Calculated properties

α-cristobalite SiO2(101) with 4.9 single silanols per nm², reaction O-Zr(NEtMe)(OH)2* + H2O → O-Zr(OH)3* + HNEtMe (co-reactant's ligand exchange; following O-H* + Zr(NEtMe)4 → O-Zr(NEtMe)3* + HNEtMe and then O-Zr(NEtMe)3* + H2O → O-Zr(NEtMe)2(OH)* + HNEtMe and then O-Zr(NEtMe)2(OH)* + H2O → O-Zr(NEtMe)(OH)2* + HNEtMe; the grafted Zr is bonded to one O and one OH of the surface), 1.63 nm² cell by HSE06-D3(BJ)//r2SCAN+rVV10 (remark: r2SCAN+rVV10 missed its lab check on barriers) -> ΔE‡ relative to the adsorbed reactants 0.15 eV, ΔE_TS (vs. separated reactants) -0.45 eV, reverse activation energy relative to the adsorbed products 1.04 eV, overall barrier for reaction and desorption, taken as the largest uphill energy difference from any earlier to any later state 1.00 eV